Calculated properties

| compound | space group | system | lab value | theory | remark | result |
|---|---|---|---|---|---|---|
| hexagonal MoP (molybdenum phosphide) | P-6m2 | freestanding [0001]-oriented nanowire, 1.18 nm in diameter,, 24 atoms per unit cell, composition Mo12P12 | - | PBEsol on rescaled r2SCAN geometries | functionals differ widely on its moments | density of states at the Fermi level 0.784 states/(eV atom) |
| non-crystalline AlOF | - | ligand transfer F* + SOCl2 → Cl* + SOFCl, which hands Cl to a top Al atom (originally bonded to 4 F and 2 O), 1.39 nm² surface cell | - | transition-state theory on RPBE//r2SCAN+rVV10 | r2SCAN+rVV10 missed its lab check on barriers; a higher saddle may lie on the way; a lower path may exist; one site of one small amorphous model; the barrier may be largely the molecule's release from another site; the starting site has a lower form | log10 of the rate of crossing the barrier in s⁻¹ (from the gas at 1 Torr, per free site, 150 °C) -18.7; log10 of the rate of crossing the barrier in s⁻¹ (from the gas at 1 Torr, per free site, 250 °C) -15.2; log10 of the rate of crossing the barrier in s⁻¹ (from the gas at 1 Torr, per free site, 350 °C) -12.7 |
| α-cristobalite SiO2(101) with 4.9 single silanols per nm² | - | reaction Mg-O-H* + SiCl4 → Mg-O-SiCl3* + HCl (next cycle's ligand exchange; following O-H* + MgCp2 → O-Mg(C5H5)* + CpH and then O-Mg(C5H5)* + H2O → O-Mg(OH)* + CpH; the grafted Mg is bonded to two O and one OH of the surface), 1.63 nm² cell | - | r2SCAN+rVV10 | the starting surface has a lower form | zero-point correction to the activation barrier (from an intermediate) -0.12 eV; zero-point correction to the transition-state energy (relative to the separated reactants) -0.06 eV; zero-point correction to the adsorption energy before reaction 0.09 eV; zero-point correction to the reaction energy (from the separated reactants to the separated products) -0.06 eV |
| wurtzite gallium(III) nitride | - | point defect Fe_i, spin state with total moment 5 μB for defect charge +3 and 4 μB for defect charge +2 | - | r²SCAN | one charge would lose its carrier to a band; from an extrapolated curve; such barriers missed their lab check, and real ones can be far lower | classical capture barrier from the configuration-coordinate curves (electron capture at charge +3) 2.49 eV |
| amorphous indium gallium oxide with an atomic In:Ga ratio of 1:1 | - | O atom (bonded to 2 In and 1 Ga; 2.63 Å from the defect) at an O vacancy with one H 3.2 Å away (charge -1; as H on metal; the missing O was bonded to 3 In and 1 Ga; the metals nearest to the vacant site are Ga at 1.7 Å, In at 1.8 Å, In at 2.5 Å, Ga at 3.6 Å and Ga at 3.7 Å) | - | HSE06 on r2SCAN geometries | such values missed their lab check; a learned potential made the glass; metals trap two of the electrons, and in HSE06 such forms are almost never as stable as charge +1 | quadrupole coupling C_Q of ¹⁷O 5.74 MHz |
| C_O defect near the interface between amorphous HfO2 and the amorphous InGaZn4O7 beneath it | - | 0.2 Å from interface 1 on the amorphous HfO2 side | - | HSE | one site in one model; one charge is only metastable; includes a wider rearrangement of the stack; this method missed its lab check | transition level above valence band of amorphous InGaZn4O7 (+4/+3) 3.95 eV; transition level above valence band of amorphous InGaZn4O7 (+4/0) 3.16 eV; transition level above valence band of amorphous InGaZn4O7 (+3/+2) 2.58 eV; transition level above valence band of amorphous InGaZn4O7 (+2/+1) 3.49 eV; transition level above valence band of amorphous InGaZn4O7 (+1/0) 2.62 eV; transition level above valence band of amorphous InGaZn4O7 (0/-1) 4.22 eV |
| cubic Co (cobalt) | Fm-3m | (3 5 4) facet, stepped surface with (111) terraces, unreconstructed | Co (Fm-3m): mean surface energy = 2.282 J/m² (high temperature, near melting point) | GGA-PBEsol | not checked against measurements | surface energy 2.77 J/m2 |
| cubic NbC (niobium monocarbide) | Fm-3m | point defect Rh_i | - | r²SCAN | not checked against measurements | solution energy (against bulk Rh) 6.91 eV |
| ZrN | Fm-3m | dissolved Ga, rich limits set by the pure elements or spontaneous vacancies, ignoring other compounds | - | r²SCAN | not checked against measurements | equilibrium activation energy of diffusion as an interstitial, from its most stable site (Zr-rich) 8.06 eV; equilibrium activation energy of diffusion as an interstitial, from its most stable site (N-rich) 9.17 eV |
| β-Si3N4 (0001) with surface densities of 6.0 nm⁻² for OH and 6.0 nm⁻² for NH | - | C atom (in C12H33HfN4; bonded to 3 H and N; C-N 1.48 Å) of reacted Hf(NEtMe)4 (turned into C12H33HfN4 (with H from the slab, on O)), adsorbed at an areal density of 0.67/nm² | - | PBEsol ΔSCF on r2SCAN+rVV10 geometries | its lab check passed, but had no case like this; the surface is metastable, as it has a lower form; other products may be lower | core-level C 1s binding energy (from the vacuum level of the adsorbate-free surface, calibrated to one measured line) 291.58 eV |
| amorphous In2O3 (a-In2O3) | - | In atom (with a share of the trapped electrons; neighbours O at 2.15, 2.20, 2.21 and 2.29 Å; nearest metal In at 2.78 Å; 3.07 Å from the defect) at interstitial H (charge -1; as a hydroxyl; nearest metals In at 2.5 Å, In at 2.6 Å, In at 2.7 Å, In at 2.9 Å and In at 3.0 Å) | - | HSE06 on r2SCAN geometries | such values missed their lab check, which had only other elements; a learned potential made the glass; it may ionize in a larger cell; metals trap two of the electrons, and in HSE06 such forms are almost never as stable as charge +1 | quadrupole coupling C_Q of ¹¹⁵In -151 MHz; field-gradient asymmetry η 0.32 |
| rutile GeO2, clean (110) surface | - | ordered monolayer of the sulfonic acid C12H26O3S (R-SO3H → RSO3* + H*, R = dodecyl, H* on a surface anion) | - | r2SCAN+rVV10 on rev-vdW-DF2 geometries | not checked against measurements; sensitive to the slab's thickness; a small difference, which magnifies errors; at one density or more, not every molecule is bonded to the surface | reaction energy per added molecule (on going from 3.74 to 4.20 per nm², negative if favourable) -0.7 eV |
| Y,V-codoped polar orthorhombic ZrO2 (Pca2₁) with 6.25% Y and 6.25% V on the cation sites | - | fully relaxed, one Zr28Y2V2O64 special quasirandom structure (SQS), single-domain, x_1 along the long axis and x_3 along P, with P referenced to fluorite | - | r²SCAN | not checked against measurements; the polar phase is strongly distorted | piezoelectric constant e31 -1.53 C/m²; piezoelectric constant e32 -4.26 C/m²; piezoelectric constant e15 -0.52 C/m²; piezoelectric constant e24 1.16 C/m² |
| Zr(N(CH3)2) adsorbed on Al-terminated D023-ZrAl3(110) | - | - | - | r2SCAN+rVV10//rev-vdW-DF2 | the same calculation in rev-vdW-DF2 missed its lab check | formation energy (against Zr(s), CH4(g), NH3(g) and H2(g)) 0.93 eV |
| HfSiO4 | I41/amd | La on Hf's site next to a vacancy of O, charge -1, atom: Si with 3 O at 1.67 to 1.69 Å, 1.4 Å from the defect | - | HSE06 ΔSCF on r2SCAN geometries | such values missed their lab check; the frozen core may make Si's shifts 10 to 20% too large | core-level Si 2p binding-energy shift (relative to the perfect crystal) -1.60 eV |
| corundum (aluminum oxide) | - | point defect Ir_i, charge 0, spin 1/2, about C1 symmetry, nucleus: O with 3 Al at 1.84 to 1.88 Å and 1 Ir at 2.01 Å, 2.01 Å from the atom with the most spin | - | HSE | this charge is never the stable one | principal ¹⁷O hyperfine value (smallest in size) -15.7 MHz; principal ¹⁷O hyperfine value (middle in size) -16.6 MHz; principal ¹⁷O hyperfine value (largest in size) -49.2 MHz; core-polarization part of the isotropic ¹⁷O hyperfine coupling 7.42 MHz |